Simulation summary

According to DFT-PBEsol, a neutral cadmium vacancy defect (VCd) (site 6 of 6) in Cd<sub>6</sub>SSe<sub>2</sub>Te<sub>3</sub> (Cm) (36-atom host supercell) has a calculated largest eigenvalue gap in the neighborhood of the Fermi level of 0.575 eV and a calculated HOMO-LUMO energy gap ΔE<sub>HL</sub> of 0.000 eV.
According to DFT-HSE06, Ca5Ir3S6O6 (P-62m) has a magnetic moment per atom of 0.22 μB per atom.
At the HISS level, Co2Ni2InSnSb2 (Pmm2) shows an incompressibility of 135 GPa.
According to r2SCAN+rVV10, a neutral iridium antisite on the nickel site (IrNi) (next to 8 Al) in IrPt<sub>2</sub>Ni<sub>3</sub>Al<sub>6</sub> (P4mm) (48-atom host supercell) has a D(E) averaged from about 0.4 eV below to about 0.4 eV above E<sub>F</sub> of 0.362 states/eV per atom.
At the DFT-HSE06 level, Cs<sub>2</sub>NbSeCl<sub>5</sub> (100) (I4mm) (film thickness 14.6 Å) shows a calculated minimum direct energy gap of 2.769 eV.
At the MACE-MPA-0 (machine-learned potential) level, Mg<sub>3</sub>Ag<sub>2</sub>Ga<sub>9</sub> (C2/m) shows a lowest ω<sub>opt</sub>(Γ) (< 0 if imaginary) of 16.23 1/cm.
According to DFT-PBEsol, a neutral nickel vacancy defect (VNi) (next to 3 Au, 3 Bi, 2 In and 6 Ni) in Ni<sub>3</sub>AuInBi (P3m1) (36 atoms per supercell, pure elements as reference) has an energy of formation of -0.65 eV.
At the DFT-PBEsol level, Ca<sub>2</sub>Pd<sub>2</sub>Sn<sub>3</sub>Ge (Cm) shows a formation energy per atom of -0.70 eV per atom.